Calculations on Ca4PtAu in P4/mmm with LDA (remark: doubtful: it includes the strain energy of another functional's geometry) yield a formation energy of -0.7 eV per atom. With PET-OMat-S (machine-learned potential), we obtain for Al8 Co4 Ni1 Pt1 Ru2 in I4/mmm a formation energy of -0.7 eV per atom. With SevenNet-0 (machine-learned potential), we obtain for As2 Fe1 Nb6 in P$\bar{6}$2m a formation energy of -0.4 eV per atom. With r2SCAN+D3(BJ), we obtain for Ag2 I6 Te1 in R$\bar{3}$ a formation energy of -0.4 eV per atom. Calculations on Nb8InHgAl2C4 in Imm2 with r²SCAN yield a formation energy of -0.6 eV per atom. Calculations on ordered Ge$_{0.2}$Si$_{0.8}$ in I4$_1$/amd with GGA-PBEsol yield a formation energy of 0.0 eV per atom. With r2SCAN+SOC, we obtain for Al2 Ga2 La1 Y1 in P$\bar{3}$m1 (remark: doubtful: it includes the strain energy of another functional's geometry) a formation energy of -0.7 eV per atom. With MACE-MPA-0 (machine-learned potential), we obtain for Cu1 Ir4 Ru1 W2 in P3m1 a formation energy of -0.1 eV per atom. With GGA-PBEsol, we obtain for Fe1 Ir2 Rh1 in I$\bar{4}$m2 a formation energy of -0.1 eV per atom. With r²SCAN, we obtain for Ag1 Li3 Sc4 Se8 in I$\bar{4}$ a formation energy of -1.6 eV per atom. Calculations on CuIr3In8 in Pm-3m with r2SCAN+D3(BJ)-ATM+SOC yield a formation energy of -0.2 eV per atom. Calculations on Co1 Ni1 Si2 Ti2 in Pmc2$_1$ with PET-OMat-S (machine-learned potential) yield a formation energy of -0.8 eV per atom.